At the r2SCAN-D4//PBE0-D3(BJ) level, the gas-phase reaction Ni(MeCp)(allyl) → Ni(allyl) + MeCp (remark: not checked against measurements) shows a BDE at 298 K of 398.7 kJ/mol. According to r2SCAN-D4//PBE0-D3(BJ), the gas-phase reaction ReMe(CO)5 → ReMe(CO)4 + CO (remark: not checked against measurements) has a BDE at 298 K of 165.5 kJ/mol. At the ωB97M-V//PBE0-D3(BJ) level, the gas-phase reaction SnHCl3 → SnCl3 + H shows a BDE at 298 K of 292.2 kJ/mol, a reaction free energy at 298 K and 1 bar of 257 kJ/mol, a reaction free energy at 500 K and 1 bar of 232 kJ/mol and a reaction free energy at 700 K and 1 bar of 208 kJ/mol. At the ωB97M(2)//PBE0-D3(BJ) level, the gas-phase reaction Ni(dmap)2 → Ni(dmap) + dmap (dmap: 1-dimethylamino-2-propoxo) (remark: not checked against measurements; a ground state's spin is unsure) shows a BDE at 298 K of 473.1 kJ/mol. At the r2SCAN-D4//PBE0-D3(BJ) level, the gas-phase reaction RhF3 → RhF2 + F (remark: not checked against measurements) shows a BDE at 298 K of 299.4 kJ/mol. At the r2SCAN-D4//PBE0-D3(BJ) level, the gas-phase reaction BH3 → BH2 + H (remark: not checked against measurements) shows a BDE at 298 K of 421.3 kJ/mol. At the ωB97M(2)//PBE0-D3(BJ) level, the gas-phase reaction WF2(OH)4 → WF(OH)4 + F shows a BDE at 298 K of 446.1 kJ/mol. At the PBE0-D3(BJ) level, the gas-phase reaction CuCl(vtms) → CuCl + SiMe3(vinyl) (vtms: vinyltrimethylsilane) (remark: this method missed its lab check) shows a BDE at 298 K of 179.8 kJ/mol and a ΔrS(298 K, 1 bar) of 154 J/(mol K).